Zr$_3$FeSi$_3$ (space group C2/m, No. 12) by a learned potential, on slabs that it relaxed and DFT didn't -> mean surface energy γ of the equilibrium morphology (slabs relaxed by ML force field, not by DFT) 2.30 J/m^2, percentage area of the dominant form in the equilibrium habit, from slabs optimised with a machine-learned interatomic potential and not DFT 11.9 %, equilibrium morphology flatness from MLFF-optimised slabs without DFT re-optimisation 1.02, Wulff shape elongation (MLIP-relaxed slabs, no DFT relaxation) 1.06, equilibrium morphology sphericity (slabs optimised by ML potential, not by DFT) 0.96